Simulation summary

With r2SCAN+rVV10, we obtain for the (211) surface plane of chalcopyrite GaAgSe2 a surface energy of 0.59 J/m2. With r2SCAN+rVV10, we obtain for the (001) surface plane of Sr2NaSbTe (#129) an ionization energy of 3.94 eV. Calculations on Zn3PbLi2O6 (#157) with r2SCAN+rVV10 yield an energy of formation of -1.61 eV/atom. Calculations on SnHPO3 (#12) with r²SCAN yield a bulk modulus of 13 GPa. With r²SCAN, we obtain for orthorhombic MoRb2O4 (#62) an electron self-trapping energy of 1.07 eV, a depth of the self-trapped electron's level of 2.37 eV and a depth of the level of an electron self-trapped on Mo of 2.37 eV. With HSE, we obtain for Lu3V7SbSiO24 (P1) (remark: the magnetic order is undecided) a net moment of 0.14 μB/atom. Calculations on Sn6GaCa7KTe7O42 (#143) with r2SCAN+rVV10 yield a volume of 13.6 Å³/atom. With HSE06+D3, we obtain for Cd4OHS3Br (#11) a volume of 22.0 Å³/atom. With r²SCAN, we obtain for YCu4Al8 (I4/mmm) a shear modulus of 73 GPa and a Young's modulus of 180 GPa. With r2SCAN+U, we obtain for KBa23Co7O40N (#5) a net moment of 0.07 μB/atom. Calculations on MnIr2Pd (P4/nmm) with r²SCAN yield a net moment of 0.00 μB/atom. With r2SCAN, against HSE06's band edges, we obtain for a H(i) center in ordered CuIn0.5Al0.5Te2 (#82) a defect's donor level, below the conduction-band bottom of 0.88 eV, a defect's acceptor level, above the valence-band top of 0.62 eV, a defect's deepest level, from the nearer band edge of 0.62 eV and a formation energy of interstitial H⁺ at the valence-band top of 1.30 eV. Calculations on Pd2AuGe (Pnma) with r²SCAN yield a bulk modulus of 137 GPa. Calculations on the (001) surface plane of PdY2 (#139) with r²SCAN yield a work function of 3.49 eV. Calculations on Zn2Ba4O (#129) with r²SCAN yield a shear modulus of 15 GPa and a Young's modulus of 37 GPa. Calculations on Mo3Cs2Te4 (#221) with r²SCAN yield a volume of 36.5 Å³/atom. Calculations on the (101) surface plane of Sc2Zn2Bi2Ba3O5 (#139) with r²SCAN yield a surface energy of 0.65 J/m2. Calculations on AlAc3Te6 (#18) with HSE yield a calculated least direct gap of 1.09 eV. Calculations on Hf2CsPTe2 (#164) with r2SCAN+rVV10 yield an energy of formation of -1.21 eV/atom. Calculations on the (311) surface plane of Be4W3Ti3Si2 (#38) with r²SCAN yield a surface energy of 2.78 J/m2. Calculations on SnZn2HgLi2S6 (#81) with HSE yield a calculated least direct gap of 2.63 eV and a calculated band gap with spin-orbit coupling of 2.60 eV. Calculations on Zn4SeS3 (P3m1) with r2SCAN+rVV10 yield a volume of 20.1 Å³/atom. Calculations on Mg3SiPo (#166) with r2SCAN+rVV10 yield a bulk modulus of 31 GPa. With r²SCAN, we obtain for Au3K2Te3 (#43) an energy of formation of -0.49 eV/atom.